First-principles data

HfTi2N3 in P-1, neutral Hf-on-Ti antisite (site 2 of 2), 24-atom cell; r2SCAN; mean radial shift ⟨Δr⟩ of the defect's first neighbours (negative if inward): 0.031 angstrom; greatest distance moved by any host atom: 0.064 angstrom